At the SevenNet-0 (machine-learned potential) level, the (10-10) surface of CaGe2 in P63mc (3.5 Å film) shows a surface energy of 0.63 J/m².
As measured, MgO (Fm-3m) has a mean surface energy of 1 J/m² (298 K, in vacuum or inert gas). According to MS2, a (1 1 0)-oriented zinc-blende magnesia surface (6.5 Å film) (remark: doubtful: it includes the strain energy of another functional's geometry) has a surface energy of 1.49 J/m².